Simulation summary

## amorphous oxide of In and Ga in the atomic ratio 1:2, O atom (bonded to 2 In and 2 Ga; 2.44 Å from the defect) at an O vacancy (charge 0; the missing O was bonded to 1 In and 2 Ga; nearest metals Ga at 1.5 Å, In at 1.5 Å, Ga at 2.5 Å, Ga at 3.3 Å and In at 3.4 Å)
r2SCAN results
remark: such values missed their lab check; a learned potential made the glass
electric quadrupole coupling constant C_Q of the O-17 nucleus: 2.86 MHz
asymmetry parameter of the nuclear quadrupole interaction: 0.71

## amorphous oxide of Ga and Zn in the atomic ratio 1:1, O atom (bonded to 1 Ga and 2 Zn; 3.37 Å from the defect) at an O vacancy with one H 3.9 Å away (charge -1; as H on metal; the missing O was bonded to 3 Ga; the metals nearest to the vacant site are Ga at 1.3 Å, Ga at 1.5 Å, Zn at 1.8 Å, Zn at 3.2 Å and Zn at 3.3 Å)
LAK on r2SCAN geometries results
remark: such values missed their lab check; a learned potential made the glass; metals trap two of the electrons
electric quadrupole coupling constant C_Q of the O-17 nucleus: 4.46 MHz